- wurtzite AlN (P6_3mc, no. 186), complex formed by a Ca-on-Al substitution and a Ge-on-Al substitution, energetically preferred configuration in each charge state: DD-r2SCAN (remark: not checked against measurements) relaxation volume in charge state 0 12.6 Å3, slope of the defect formation energy versus biaxial strain in the (001) plane (tensile positive) for charge state 0 -300 meV/%, lowest slope of formation energy vs. tensile strain among defect orientations, uniaxial stress along [100], charge 0 -118 meV/%, maximum ∂E_form/∂ε over orientations, uniaxial tension along [100] with lateral relaxation, charge state 0 -101 meV/%
- Mn solute at the bcc Mo Σ3 (110) twist boundary, substitutional at Mo site, 4.75 solute atoms/nm²: LDA + Landauer transport (remark: the same calculation in r2SCAN missed its lab check on pure metals' clean boundaries; the functionals differ widely on the added resistance; what a magnetic solute adds depends strongly on the functional; may not be converged) solute-induced increase in specific grain boundary resistance 0.078 fΩ m², Sharvin-corrected specific resistance 0.806 fΩ m², 1 − T̄ (T̄ = mean electron transmission probability) 49.4 %, area-normalized Landauer conductance 0.6135 ×10¹⁵ S/m²